Calculations on Sb on N's site in wurtzite AlN in P63mc (charge +2, spin 1, about Cs symmetry, nucleus: N with 4 Al at 1.85 to 1.92 Å, 3.15 Å from the atom with the most spin, mean of 2 alike) with DD-PBE0 on HSE06 geometries yield an isotropic hyperfine parameter A<sub>iso</sub> of ¹⁴N of 6.24 MHz, a nitrogen-14 anisotropic hyperfine parameter (A∥ − a)/2 of 2.61 MHz, a ¹⁴N nuclear quadrupole coupling constant of -0.37 MHz and an atomic spin population (Voronoi partitioning) of 0.097 electrons.